DFT results

Q: What does LDA + Kubo-Greenwood on PBEsol geometries give for randomly located boron interstitial defects (B_i) in tungsten (#229) (6.0 defects per 100 lattice sites, static lattice, directionally averaged) (remark: not checked against measurements; spin-orbit coupling, which is left out, would probably raise it)?
A: The ρ_0 is 35.3 uOhm cm and the residual resistivity per unit defect concentration is 5.9 μΩ cm per % of sites.